HSE06 on r²SCAN geometries gives a Ga atom (neighbours O at 1.78, 1.89, 2.00 and 2.02 Å; nearest metal Ga at 2.83 Å; 1.67 Å from the defect) at an O vacancy (charge +1; the missing O was bonded to 1 In and 2 Ga; nearest metals Ga at 1.5 Å, Ga at 1.7 Å, In at 2.4 Å, In at 3.4 Å and In at 3.7 Å) in amorphous InGaZnO4 (cooled at 270 K/ps) (remark: a learned potential made the glass; this form is never the stable one in HSE06) a s-orbital spin population in the atom's PAW sphere of 0.040 electrons, a p-projected spin density integrated over the atomic PAW sphere of 0.054 electrons and a local d spin magnetization in the PAW sphere of 0.015 electrons.